Simulation summary

Q: What does r²SCAN give for Mg<sub>2</sub>Cd<sub>3</sub>Te<sub>5</sub> [Cm]?
A: The unit-cell edge length a is 15.29 angstrom, the unit-cell parameter b is 4.617 angstrom and the cell length c is 11.28 angstrom.

Task: estimate the HSE06 result for a neutral Zn-on-Mg antisite (site 1 of 2) in Mg2SnZnO4 [Pm] (32-atom cell).
Answer: mean radial displacement of the defect's first coordination shell (positive outward) 0.008 angstrom and maximum displacement of a host atom from its unrelaxed position 0.024 angstrom

Task: estimate the PET-OMat-S (machine-learned potential) result for Cd<sub>4</sub>Mg<sub>3</sub>ZnS<sub>2</sub>Te<sub>6</sub> [Cm].
Answer: ΔH<sub>f</sub> -0.7 eV/atom

Task: estimate the r²SCAN result for Bi2Se2ICl [Pmn21].
Answer: reciprocal of the direction-averaged inverse hole effective mass 1.719 m_0

Task: estimate the rVV10 result for a 2D sheet of TiS<sub>2</sub> [P6<sub>3</sub>mc] (thickness of 5 layers) (remark: doubtful).
Answer: ionisation energy 6.0 eV

Q: What does r2SCAN+SOC give for NbMoSSe<sub>3</sub> [Pmm2]?
A: The D(E) averaged from about 0.4 eV below to about 0.4 eV above E<sub>F</sub> is 0.450 states/eV per atom.

Q: What does rMS-RPBEl give for a Mo atom occupying a Cr lattice site in Ta<sub>3</sub>W<sub>4</sub>Cr [P4/mmm] (1 of 4 replaced) (remark: doubtful: it includes the strain energy of another functional's geometry)?
A: The energy of substitution is -0.5 eV.

Q: What does AM05 give for an Al atom occupying a Mg lattice site in MgIn<sub>7</sub> [Fm-3m] (1 of 4 replaced) (remark: doubtful: it includes the strain energy of another functional's geometry)?
A: The energy of substitution is 0.9 eV.

Task: estimate the BEEF-vdW result for PbO2 [Pnma] (remark: doubtful: it includes the strain energy of another functional's geometry).
Answer: ΔH<sub>f</sub> -0.8 eV/atom
Experiment gives PbO2 (plattnerite, P42/mnm) a formation enthalpy of -277.4 kJ/mol (298.15 K).

Task: estimate the r²SCAN result for Pd substituting for B in Mg3BN3 [P63/mmc] (1 in 8).
Answer: unit-cell edge length a 3.548 angstrom, cell length c 16.14 angstrom, average nearest-neighbor distance at the 2-coordinate dopant site 1.865 angstrom and change in cell volume per atom 1.591 %

Task: estimate the vdW-DF-cx result for V<sub>2</sub>RhPd<sub>2</sub> (001) [I4/mmm] (9.4 Å thick film).
Answer: D(E) averaged from about 0.2 eV below to about 0.2 eV above E<sub>F</sub> 0.725 states/eV per atom

Q: What does HISS give for an As atom occupying a P lattice site in KGaPH [P3m1] (x_As = 11.1%) (remark: doubtful: differences from other cells or methods may come from unequal k-meshes, smearings or other settings)?
A: The calculated width of the largest electronic gap close to E<sub>F</sub> is 3.121 eV and the calculated occupied-unoccupied gap is 3.121 eV.